First-principles data

HSE predicts that the Ba1 Cu2 Ge1 S4 (10-10) surface in P3₁21 (top layer half a plane of S, then S and Cu, from the bulk band edges) has an electron affinity of 3.08 eV.
HSE gives the beta-PtI₂ (100) surface in P2₁/c (top layer I, then Pt, I and I, from the bulk band edges) an electron affinity of 4.11 eV.